gas-phase dissociative ionization e⁻ + IrCp(C2Me2) → Ir(C2Me2)⁺ + Cp + 2 e⁻, C2Me2: 2-butyne; B2GP-PLYP-D3(BJ)//ωB97X-D3(BJ) (remark: not checked against measurements; a ground state's spin is unsure); reaction threshold energy from thermochemistry at 0 K 11.82 eV
Si(nPr)Cl3 adsorbed on dried amorphous SiO2, with strained, exposed Si and 1.4 free OH per nm², molecular adsorption, coverage 0.69 nm⁻²; ωB97M-V//r2SCAN+rVV10 (remark: the same calculation in r2SCAN+rVV10 missed its lab check; one small patch, and a learned potential made the glass; the surface is metastable, as it has a lower form; at best metastable, as a reacted form is lower in r2SCAN+rVV10); adsorption energy (negative if bound) -0.86 eV
bimolecular gas-phase addition step Si₂H₆ + MoO₂Cl₂ → Mo(SiH₃O)₂Cl₂; ωB97M-V//ωB97X-D3(BJ) (remark: not checked against measurements); ΔH_rxn at 298 K -195.8 kJ/mol; reaction Gibbs free energy (T = 100 °C, p = 1 bar) -145.2 kJ/mol; reaction Gibbs free energy (T = 200 °C, p = 1 bar) -129.7 kJ/mol; reaction Gibbs free energy (T = 300 °C, p = 1 bar) -114.1 kJ/mol; reaction Gibbs free energy (T = 400 °C, p = 1 bar) -98.4 kJ/mol
neutral La atom interacting with a neutral Hf atom in vacuum, pair potential normalized to the Coulomb repulsion of the bare nuclei, lowest electronic state obtained; scalar-relativistic r2SCAN (remark: not checked against measurements; r2SCAN's free La atom has a configuration that isn't the lowest in CCSD(T); lacks spin-orbit coupling, which matters here); screening function at an interatomic distance of 1.8 Å 0.000218; screening function at an interatomic distance of 2 Å 3.46e-05; screening function at an interatomic distance of 2.2 Å -5.9e-05; screening function at an interatomic distance of 2.4 Å -9.82e-05
BCl₃ on an a-HfO₂ surface with an OH density of 6.7 nm⁻², molecular adsorption, coverage 0.84 nm⁻²; rev-vdW-DF2//r2SCAN+rVV10 (remark: not checked against measurements; one small patch, and a learned potential made the glass; a bond of the surface opens); adsorption energy (negative if bound) -1.99 eV
gaseous SnBr4, name: tin tetrabromide; ωB97M-V//ωB97X-D3(BJ); Br 4p character of the added electron's orbital in the geometry-optimised anion 56 %; Sn 5s character of the added electron's orbital in the geometry-optimised anion 34 %; Sn 5p character of the added electron's orbital in the geometry-optimised anion 7 %; root-mean-square orbital radius r_rms of the excess electron (relaxed anion) 2.6 Å
decomposition of adsorbed SiClF₂ to adsorbed SiF₂ and adsorbed Cl on the silicon-terminated (10-11) face of hexagonal MoSi₂; rev-vdW-DF2 (remark: this method missed its lab check; the saddle has no imaginary mode on a rigid slab); activation barrier relative to the adsorbed reactant 0.09 eV
an isolated pair of neutral O and Ga atoms, lowest electronic state found, relative to the separate atoms; scalar-relativistic LDA (remark: not checked against measurements); pair interaction energy at an interatomic distance of 0.4 Å 950.3 eV; pair interaction energy at an interatomic distance of 0.45 Å 666.8 eV; pair interaction energy at an interatomic distance of 0.5 Å 478.9 eV; pair interaction energy at an interatomic distance of 0.6 Å 262.8 eV; pair interaction energy at an interatomic distance of 0.7 Å 153.3 eV; pair interaction energy at an interatomic distance of 0.8 Å 91.47 eV
Ni dissolved interstitially in low-k organosilicate glass (SiCOH) with two CH3 groups for every three Si, in charge state -1, EF = (E_VBM + E_CBM)/2, averaged over the most favourable site per cell; HSE06 on r2SCAN geometries (remark: not checked against measurements; the glass is a bond-switching model); solution energy (atomic Ni reference) 1.08 eV
neutral F atom interacting with a neutral Te atom in vacuum, energies in the center-of-mass system, collision at zero impact parameter, lowest state found; scalar-relativistic r2SCAN (remark: not checked against measurements); distance of closest approach at 1 eV 1.492 Å; distance of closest approach at 3 eV 1.440 Å; distance of closest approach at 10 eV 1.323 Å; distance of closest approach at 30 eV 1.163 Å; distance of closest approach at 100 eV 0.944 Å; distance of closest approach at 300 eV 0.710 Å
anatase TiO₂ co-doped with 1 Zn substituting for Ti and 2 interstitial H per 8 formula units, space group P1, fully optimized lattice, most stable atomic arrangement found; DFT-LDA (remark: not checked against measurements); calculated VBM–CBM gap 2.02 eV
NiAl [Pm-3m], Mg on Al's site at the antiphase boundary on (110), with a shift of 1/2[1-11], after sliding sideways from the ideal structure; PBEsol on r2SCAN geometries (remark: not checked against measurements); segregation energy at the site closest to the fault plane (negative = bound) 0.018 eV; E_seg at the most stable site near the fault, negative for binding 0.007 eV
reaction Ti(C6H6)2(g) + AlH3(N(CH3)3)(g) → TiAl(s) + 11/6 C6H6(g) + N(CH3)3(g) + CH4(g); ωB97M-V with measured sublimation enthalpies and rev-vdW-DF2's formation energy of the solid (remark: this method missed its lab check); reaction enthalpy at 298 K -2.44 eV
gas-phase reaction ZrBr4 → ZrBr3 + Br; a collision-limit estimate on r2SCAN-D4//PBE0-D3(BJ) (remark: not checked against measurements); upper bound on log10(k∞/s⁻¹) at 200 °C -28.1; upper bound on log10(k∞/s⁻¹) at 300 °C -20.1; upper bound on log10(k∞/s⁻¹) at 400 °C -14.5
rutile phase of TiO₂, (100) epitaxial film at a biaxial misfit strain of +0.5%, C2 phase; DFT (PBEsol) (remark: not checked against measurements; its symmetry isn't settled); strain energy referenced to the fully relaxed, stress-free cell 1.6 meV per formula unit; mean in-plane stress (positive for tension) 1.6 GPa
substitutional O at the Cl site in a freestanding β-ZrNCl monolayer; dielectric-dependent range-separated hybrid r2SCAN (remark: one charge is never the lowest in HSE06 (negative U); such values missed their lab check); (+1/0) CTL above the VBM 1.67 eV; (+1/0) CTL below the CBM 2.21 eV; ε(+1/0) vs. vacuum -6.29 eV; (0/−1) CTL above the VBM 0.91 eV; (0/−1) CTL below the CBM 2.97 eV; ε(0/-1) vs. vacuum -7.06 eV